DFT results

Task: estimate the HSE06 with spin-orbit coupling where it matters, at 300 K result for MgBeTe2 (space group I-42d).
Answer: valence-band DOS effective mass md* from HSE06 0.63 m₀

Task: estimate the r2SCAN+rVV10 result for CdIn2ZrS6 (space group I41/amd).
Answer: K0 58 GPa

Task: estimate the a search for surface states (r2SCAN+rVV10) result for CdAl2Te4 (space group Pmn21).
Answer: theoretical portion of the bandgap spanned by surface states 0.02 eV, theoretical extent of occupied surface states into the band gap 0.00 eV and theoretical in-gap extent of unoccupied surface states below the bulk CBM 0.02 eV

Task: estimate the r²SCAN result for La4CuSb4 (space group P-43m).
Answer: formation enthalpy -1.31 eV per atom